SevenNet-0 (machine-learned potential) predicts that the (110) surface of Li2IrGa in F-43m (4.2 Å film) has a surface formation energy of 0.79 J/m2. DFT-PBEsol predicts that the (110) surface of MnFePdSi in F-43m (4.1 Å film) has a surface formation energy of 1.81 J/m2. DFT-PBEsol gives the (100) surface of RuIr6 in C2/m (8.5 Å film) a surface formation energy of 3.59 J/m2. MEAM (force field) gives the hcp platinum(11-20) surface in P6_3/mmc (8.3 Å slab) a surface formation energy of 2.08 J/m2. Experiment gives Pt (Fm-3m) a mean surface energy of 2.28 J/m² (solid at melting point). DFT-PBE gives the (110) face of W2CoNi intermetallic in Pmmm (8.7 Å slab) a surface formation energy of 2.66 J/m2. DFT-PBE gives the (11-20) surface of YTe in P63/mmc (4.2 Å film) a surface formation energy of 0.49 J/m2. DFT-PBEsol predicts that the (010) surface of Ga5AsSb4 in Cm (8.5 Å film) has a surface formation energy of 0.55 J/m2. DFT-PBE predicts that the hexagonal iron telluride(10-10) surface (10.7 Å slab) has a surface formation energy of 0.58 J/m2. DFT-PBE predicts that the (001) surface of ZrTi4N5 in I4/m (8.7 Å film) has a surface formation energy of 1.24 J/m2. DFT-PBE predicts that the bcc niobium(111) surface (8.5 Å slab) (remark: doubtful: it includes the strain energy of another functional's geometry) has a surface formation energy of 2.42 J/m2. In experiments on Nb (Im-3m), the mean surface energy is 2.1 J/m² (high temperature, near melting point). DFT-PBE predicts that the (10-10) face of BiPd intermetallic in P6_3/mmc (14.7 Å slab) (remark: doubtful: it includes the strain energy of another functional's geometry) has a surface formation energy of 0.66 J/m2. DFT-PBEsol gives the (010) surface of MgCd2Zn2Te5 in Imm2 (4.5 Å film) a surface formation energy of 0.26 J/m2. AM05 gives the ordered ZnS0.4Se0.4Te0.2(100) surface in I-4m2 (6.1 Å slab) a surface formation energy of 0.45 J/m2. DFT-PBEsol predicts that the (110) face of titanium nickel silicide TiNiSi in F-43m (9.8 Å slab) has a surface formation energy of 2.62 J/m2. DFT-PBE gives the (010) face of tungsten molybdenum chromium nitride W2MoCrN4 in Cm (4.2 Å slab) (remark: doubtful: it includes the strain energy of another functional's geometry) a surface formation energy of 2.31 J/m2. EAM (force field) predicts that the fcc nickel(111) surface (8.1 Å slab) has a surface formation energy of 1.79 J/m2. In the lab, Ni (Fm-3m) shows a mean surface energy of 2.28 J/m² (crystal-vapor).